DFT results

MgRh5P in P4/mmm | MS-B86bl | density of electronic states g(E) within roughly 0.2 eV on either side of the Fermi level: 0.686 states/eV per atom
Ag2AuAl in P4/mmm | PET-OMAD-S (machine-learned potential) | bulk elastic modulus: 120 GPa